crystal & case & theory & computed thin-slab Eg including surface states prior to reaction [eV] & vacuum-aligned highest occupied eigenvalue of the initial slab [eV] & E_LUMO − E_vac of the slab before reaction [eV] & computed E_LUMO − E_HOMO of the thin slab after the step (surface states counted, any volatile product removed) [eV] & E_HOMO − E_vac of the slab after the reaction step with any gaseous product removed [eV] & slab LUMO energy relative to vacuum after the reaction step (any gaseous product removed) [eV] \\
\hline
OH-terminated α-cristobalite SiO2(101) with 4.9 OH nm⁻² as single silanols & reaction O-SiH(NMe2)2* + glycol → O-SiH(NMe2)(OCH2CH2OH)* + HNMe2 (co-reactant's ligand exchange; following O-H* + SiH(NMe2)3 → O-SiH(NMe2)2* + HNMe2; the grafted Si is bonded to one O of the surface), 1.63 nm² cell & HSE06-D3(BJ)//r²SCAN+rVV10 & 5.27 & -6.13 & -0.86 & 5.53 & -6.30 & -0.78 \\